Compound; Case; Method; Remark; Result
amorphous phase of In-Ga-Zn-O with 10:1:1 cation stoichiometry; "O atom (bonded to 3 In; 3.36 Å from the defect) at an O vacancy holding one H (charge -1; as H on metal; the missing O was bonded to 3 In and 1 Zn; nearest metals In at 1.7 Å, In at 2.0 Å, In at 2.3 Å, In at 3.5 Å and In at 3.9 Å)"; LAK on r2SCAN geometries; "such values missed their lab check; a learned potential made the glass; it may ionize in a larger cell; metals trap two of the electrons, and in HSE06 such forms are almost never as stable as charge +1"; quadrupole coupling C_Q of ¹⁷O 5.52 MHz
In-Ga-O in the amorphous phase (In:Ga at. ratio 1:2); "O atom (bonded to 1 In and 3 Ga; 3.77 Å from the defect) at interstitial H (charge +1; as a hydroxyl; nearest metals Ga at 2.4 Å, Ga at 2.5 Å, In at 2.6 Å, In at 2.9 Å and In at 3.1 Å)"; HSE06 on r2SCAN geometries; "such values missed their lab check; a learned potential made the glass"; quadrupole coupling C_Q of ¹⁷O -2.13 MHz
InGaZnO4 in a low-density amorphous state at 5.53 g/cm³; "O atom (bonded to 1 In, 1 Ga and 1 Zn; 3.50 Å from the defect) at an O vacancy holding two H (charge 0; as two H on metals; the missing O was bonded to 4 In; nearest metals In at 2.1 Å, In at 2.3 Å, In at 2.3 Å, In at 2.5 Å and Zn at 3.5 Å)"; r2SCAN; "such values missed their lab check; a learned potential made the glass; the structure isn't a minimum in HSE06"; "quadrupole coupling C_Q of ¹⁷O 5.71 MHz; field-gradient asymmetry η 0.23"
amorphous Ga-Zn oxide (Ga:Zn = 1:5); "O atom (bonded to 2 Ga and 1 Zn; 2.74 Å from the defect) at an O vacancy (charge 0; the missing O was bonded to 1 Ga and 2 Zn; nearest metals Ga at 1.6 Å, Zn at 1.6 Å, Zn at 1.7 Å, Zn at 3.2 Å and Ga at 3.3 Å)"; r2SCAN; "such values missed their lab check; a learned potential made the glass"; "quadrupole coupling C_Q of ¹⁷O 5.58 MHz; field-gradient asymmetry η 0.70"
amorphous phase of In-Ga-Zn-O with 1:3:2 cation stoichiometry; "O atom (bonded to 1 In, 2 Ga and 1 Zn; 2.65 Å from the defect) at an O vacancy holding two H (charge +2; as one H on metal and a hydroxyl; the missing O was bonded to 2 In, 1 Ga and 1 Zn; nearest metals Ga at 1.7 Å, In at 2.2 Å, Zn at 2.6 Å, In at 2.7 Å and Ga at 3.7 Å)"; LAK on r2SCAN geometries; "such values missed their lab check; a learned potential made the glass"; quadrupole coupling C_Q of ¹⁷O -1.46 MHz
non-crystalline In2O3; "O atom (bonded to 4 In; 3.01 Å from the defect) at interstitial H (charge +1; as a hydroxyl; nearest metals In at 2.5 Å, In at 2.6 Å, In at 2.7 Å, In at 2.8 Å and In at 3.0 Å)"; r2SCAN; "such values missed their lab check; a learned potential made the glass; the sign means little, as η is near 1"; "quadrupole coupling C_Q of ¹⁷O -2.21 MHz; field-gradient asymmetry η 0.98"
non-crystalline Ga2O3; "O atom (bonded to 3 Ga; 3.13 Å from the defect) at interstitial H (charge -1; as a hydroxyl; nearest metals Ga at 2.3 Å, Ga at 2.5 Å, Ga at 2.6 Å, Ga at 2.9 Å and Ga at 3.2 Å)"; r2SCAN; "such values missed their lab check; a learned potential made the glass; metals trap two of the electrons, and in HSE06 such forms are almost never as stable as charge +1; includes a lasting rearrangement of the glass"; "quadrupole coupling C_Q of ¹⁷O 6.31 MHz; field-gradient asymmetry η 0.46"
amorphous In-Ga-Zn oxide (In:Ga:Zn = 2:1:2); "O atom (bonded to 2 In and 1 Ga; 2.77 Å from the defect) at interstitial H (charge -1; as a hydroxyl; nearest metals In at 2.6 Å, In at 2.6 Å, Zn at 2.7 Å, Zn at 2.8 Å and Zn at 3.0 Å)"; HSE06 on r2SCAN geometries; "such values missed their lab check; a learned potential made the glass; it may ionize in a larger cell; metals trap two of the electrons, and in HSE06 such forms are almost never as stable as charge +1; includes a lasting rearrangement of the glass"; quadrupole coupling C_Q of ¹⁷O 6.09 MHz
amorphous In-Zn oxide (In:Zn = 1:3); "O atom (bonded to 4 Zn; 3.39 Å from the defect) at an O vacancy (charge +2; the missing O was bonded to 2 In and 2 Zn; nearest metals In at 2.1 Å, Zn at 2.6 Å, Zn at 2.6 Å, In at 2.7 Å and Zn at 3.2 Å)"; r2SCAN; "such values missed their lab check; a learned potential made the glass; includes a lasting rearrangement of the glass"; "quadrupole coupling C_Q of ¹⁷O 4.16 MHz; field-gradient asymmetry η 0.16"
In-Ga-O in the amorphous phase (In:Ga at. ratio 3:1); "O atom (bonded to 3 In; to 4 In without the defect; 2.83 Å from the defect) at an O vacancy holding two H (charge +2; as one H on metal and a hydroxyl; the missing O was bonded to 1 In and 2 Ga; nearest metals In at 1.8 Å, Ga at 1.8 Å, Ga at 2.7 Å, Ga at 2.9 Å and Ga at 3.5 Å)"; LAK on r2SCAN geometries; "such values missed their lab check; a learned potential made the glass"; quadrupole coupling C_Q of ¹⁷O 3.82 MHz
amorphous In-Ga-Zn oxide (In:Ga:Zn = 1:1:2); "O atom (bonded to 2 Ga and 1 Zn; 2.95 Å from the defect) at an O vacancy (charge +2; the missing O was bonded to 1 Ga and 2 Zn; nearest metals Zn at 2.4 Å, Zn at 2.5 Å, Ga at 3.0 Å, Zn at 3.6 Å and Zn at 3.6 Å)"; r2SCAN; "such values missed their lab check; a learned potential made the glass"; "quadrupole coupling C_Q of ¹⁷O 4.01 MHz; field-gradient asymmetry η 0.47"
amorphous phase of In-Ga-Zn-O with 2:1:1 cation stoichiometry; "O atom (bonded to 3 In; 3.23 Å from the defect) at an O vacancy (charge 0; the missing O was bonded to 1 In and 2 Ga; nearest metals In at 1.5 Å, Ga at 1.7 Å, Ga at 2.8 Å, Zn at 3.2 Å and Zn at 3.3 Å)"; r2SCAN; "such values missed their lab check; a learned potential made the glass; the sign means little, as η is near 1"; "quadrupole coupling C_Q of ¹⁷O 4.04 MHz; field-gradient asymmetry η 0.90"